Computed values

Calculations on Br2NbTe2 (P-1, #2) (lattice fixed to that of NbSe2Br2) with rVV10 (remark: without LO-TO splitting) yield a highest phonon wavenumber at q = 0 (without LO–TO splitting) of 262 cm^-1. Calculations on MgSnTi2 (P4/mmm, #123) with GGA-PBEsol (remark: without LO-TO splitting) yield a highest phonon wavenumber at q = 0 (without LO–TO splitting) of 300 cm^-1. Calculations on A15 AuNb3 ((111) plane strained biaxially by +1.5%) with HISS (remark: without LO-TO splitting) yield a highest phonon wavenumber at q = 0 (without LO–TO splitting) of 270 cm^-1. With GGA-PBEsol, we obtain for AgSScSe (Cm, #8) ((010) plane strained biaxially by -2%) (remark: without LO-TO splitting) a highest phonon wavenumber at q = 0 (without LO–TO splitting) of 308 cm^-1.